DFT results

We ran PBEsol on the band of the bend of SiH bonded to three Si (2 modes per cell) at the reacting site before the step H* + H* → H2(g) (at neighbouring atoms of two dimers in one row (Si-H and Sn-H)) on H-covered Si(001)-2×1 (2.4 nm² cell) (remark: not checked against measurements) and found that its absolute IR intensity A per cell (E-field perpendicular to the surface) is 0.1 km/mol. When the band of the C-H stretch of CH bonded to two C and Ru (5 modes per cell) at the reacting site after the step O-H* + RuCpEt(CO)2 → O-Ru(C5H5)(CO)2* + C2H6 on α-cristobalite SiO₂(101) with a single-silanol density of 4.9 nm⁻² (computational cell 1.6 nm² in area) is calculated with rev-vdW-DF2 (remark: not checked against measurements; the product may have lower forms), the absolute IR intensity A per cell (E-field perpendicular to the surface) is 6.9 km/mol. We ran rev-vdW-DF2 on the band of the Si-N stretch of NH2 bonded to Hf and Si (one mode per cell) at the reacting site before the step N-Hf(NH2)(NMe2)2* + NH3 → N-Hf(NH2)2(NMe2)* + HNMe2 (earlier: Hf(NMe2)4 binds at N-H and loses NMe2 as HNMe2, then NH3 replaces the grafted group's NMe2 with NH2, releasing HNMe2) on NH₂/NH-terminated β-Si₃N₄(0001) (6.0 NH₂ nm⁻², 6.0 NH nm⁻²) (computational cell 1.5 nm² in area) (remark: not checked against measurements) and found that its absolute IR intensity A per cell (E-field perpendicular to the surface) is 35 km/mol. We ran PBEsol on the band of the C-O stretch of CO bonded to Ru (the lower in wavenumber of 2 such; one mode per cell) at the reacting site after the step Ru(chd)(CO)3 → Ru(chd)(CO)2* + CO (chd = 1,3-cyclohexadiene) on hydroxylated alpha-Al₂O₃ (0001) carrying 15.3 × 10¹⁴ bridging OH/cm² (computational cell 1.4 nm² in area) (remark: not checked against measurements; the product may have lower forms) and found that its absolute IR intensity A per cell (E-field perpendicular to the surface) is 11 km/mol.